DFT results

| compound | space group | system | experiment | method | remark | result |
|---|---|---|---|---|---|---|
| B3NiPd2 | Cmcm | +3% uniaxial strain along [010] | - | PBEsol | - | computed band gap 0.00 eV |
| NbTa5 | P2/m | - | - | PET-MAD-S 1.6 (machine-learned potential) | without LO-TO splitting | highest zone-center phonon 159 cm⁻¹ |
| ZrTiO4 | C2/m | -1.5% biaxial strain in the (001) plane | - | PET-MAD-S 1.6+D3(BJ) (machine-learned potential) | - | volume 12.6 Å³ per atom |
| Al2LaLuO6 | I-42m | +3% biaxial strain in the (001) plane | - | PBEsol | - | volume 10.8 Å³ per atom |
| fluorite CaF2 | - | +2% biaxial strain in the (001) plane | unstrained CaF2 (fluorite, Fm-3m): density = 3.2 g/cm³ | PBEsol | - | density 3.154 g/cm³; mean distance to the nearest neighbour 2.373 Å; shortest distance from Ca to its first shell of neighbours 2.373 Å; longest distance from Ca to its first shell of neighbours 2.373 Å; strain normal to the (001) plane -1.095 % |
| MoNb | P4/mmm | - | - | PBE | doubtful: the cell is unstable against strain in DFT | elastic constant C11 395.7 GPa; elastic constant C12 100.2 GPa; elastic constant C13 131.9 GPa; elastic constant C33 321.5 GPa; elastic constant C44 30.94 GPa |
| rhombohedral BaO3Ti | - | +3% biaxial strain in the (0001) plane, other dimensions held | unstrained BaO3Ti (tetragonal, P4mm): smallest direct gap = 3.05 eV (single crystal, 298 K, from k^2 extrapolation, optical absorption edge) | PBE | - | computed smallest direct gap 3.294 eV |
| Ca2F6Sr | I4/mmm | +2% biaxial strain in the (001) plane | - | PBEsol | - | hole mass (harmonic mean over directions) 2.094 m_e |
| CN3Ti4 | C2/m | -1.2% biaxial strain in the (001) plane | - | PBEsol | - | lattice constant a 9.800 Å; lattice constant b 2.951 Å; lattice constant c 5.208 Å; density 5.496 g/cm³; mean distance to the nearest neighbour 2.089 Å; shortest distance from N to its first shell of neighbours 2.087 Å |
| CN3Nb3V | Pmm2 | -2% uniaxial strain along [010] | - | r2SCAN | - | density of states within about 0.2 eV of the Fermi level 0.511 states/eV per atom |
| ordered In0.8Al0.2As0.4Sb0.6 | R3m | - | - | PET-OMAD-S (machine-learned potential) | - | bulk modulus 46 GPa |
| Mg3P4Sb2 | P-43m | - | - | PBEsol | - | density of states within about 0.2 eV of the Fermi level 0.230 states/eV per atom |
| Bi2MnS4 | - | free-standing 2D crystal | - | HSE06 | - | computed band gap 1.86 eV |
| Fe6MnPt | Cmmm | - | - | PET-OMat-S (machine-learned potential) | - | bulk modulus 158 GPa |
| NbScSn4 | F222 | +1% biaxial strain in the (010) plane | - | PBEsol | - | density of states within about 0.2 eV of the Fermi level 0.432 states/eV per atom; energy relative to the unstrained cell 3.125 meV/atom; mean in-plane stress, positive in tension 2.526 GPa |
| MoPtSi | F-43m | - | - | PET-OMat-S (machine-learned potential) | without LO-TO splitting | highest zone-center phonon 217 cm⁻¹ |
| Ba2ZrSnO6 | P4/mmm | P4/mmm order with 67% unlike pairs | - | PET-OMat-S (machine-learned potential) | - | volume 14.9 Å³ per atom |
| ordered SnS0.25Se0.25Te0.5 | Pm | - | - | MACE-MPA-0 (machine-learned potential) | doubtful: it relaxed to a cell whose proportions differ from the given one's by over 8% | volume 30.9 Å³ per atom |
| InN4Sc2Y | Cmme | - | - | PET-OMAD-S (machine-learned potential) | - | formation energy -1.42 eV per atom |
| wurtzite GaN | P63mc | - | electronic permittivity = 5.4 (wurtzite), refractive index = 2.3 (wurtzite, 300 K) | PBE | - | mean electronic relative permittivity 5.811; long-wavelength refractive index (mean over directions) 2.410 |
| GeHf2N4 | Pm | - | - | MACE-MPA-0 (machine-learned potential) | - | shear modulus (Hill average) 37.27 GPa; Young's modulus (Hill average) 98.49 GPa; Poisson's ratio (Hill average) 0.321; longitudinal speed of sound in a polycrystal 4.287 km/s; transverse speed of sound in a polycrystal 2.200 km/s; elastic Debye temperature 297.7 K |
| B2MnTa | Amm2 | -0.75% biaxial strain in the (010) plane | - | PBEsol | - | magnetic moment 0.41 μB per atom |
| ReS2Se2Sn | - | free-standing 2D crystal | - | WC | doubtful | work function 5.19 eV |
| O8ScTa2Y | Cm | - | - | PBEsol | - | volume 12.9 Å³ per atom |